DFT results

Within DFT (r2SCAN), RuIr4(110) (I4/m, tetragonal) (slab thickness = 4.3 Å) is found to have a density of states within about 0.2 eV of the Fermi level of 1.903 states/eV per atom.
Within r²SCAN+SOC, Cu7GaSi2(100) (I4/mmm, tetragonal) (slab thickness = 7.9 Å) is found to have a density of states within about 0.2 eV of the Fermi level of 0.332 states/eV per atom.
The (101) surface of Ti5RhSb2 (I4/mcm) (4.6 Å film) was studied in DFT (r2SCAN), where its density of states within about 0.2 eV of the Fermi level equals 1.231 states/eV per atom.
YHfP2 (R-3m, rhombohedral) was studied in hybrid DFT (HSE06), where its density of states within about 0.2 eV of the Fermi level equals 0.297 states/eV per atom and its mean Fermi velocity equals 8.032 10⁵ m/s.
ScZr2Rh4Zn(11-20) (R-3m, rhombohedral) (slab thickness = 11.2 Å) was studied in DFT (r2SCAN), where its density of states within about 0.2 eV of the Fermi level equals 0.569 states/eV per atom.
ordered LaSe0.8S0.2(110) (I4/mmm, tetragonal) (slab thickness = 6.0 Å) was studied in DFT-PBEsol, where its density of states within about 0.2 eV of the Fermi level equals 0.498 states/eV per atom.
A (100) film of Ir4Al (about 9 Å thick ({310} on the underlying cubic axes), with Pt for the outermost Ir) was studied in hybrid DFT (HSE06), where its density of states within about 0.2 eV of the Fermi level equals 0.518 states/eV per atom.
Within optB88-vdW, Hf2Pd2Au (Cmcm, orthorhombic) is found to have a density of states within about 0.2 eV of the Fermi level of 0.588 states/eV per atom.
Within HSE12, Co2Ni7(11-20) (P-31m, trigonal) (slab thickness = 8.5 Å) (remark: doubtful: the run may have ended in a false, metastable or unconverged electronic or spin state) is found to have a density of states within about 0.2 eV of the Fermi level of 0.166 states/eV per atom, a spin polarisation near the Fermi level of 17.69 % and a largest spin moment on one atom of 2.206 μB.
Within r²SCAN+SOC, the (101) surface of Ca5Pd4Ag (P4/mmm) (3.4 Å film) (remark: doubtful) is found to have a density of states within about 0.2 eV of the Fermi level of 0.510 states/eV per atom.
Within hybrid DFT (HSE06), a (110)-cut slab of TaRh2Al (approximately 10 Å thick, with In on the outermost Al sites) (remark: doubtful) is found to have a density of states within about 0.2 eV of the Fermi level of 0.552 states/eV per atom.
LaScC(010) (Pmmn, orthorhombic) (slab thickness = 13.7 Å) was studied in vdW-DF3-opt1, where its density of states within about 0.2 eV of the Fermi level equals 1.014 states/eV per atom.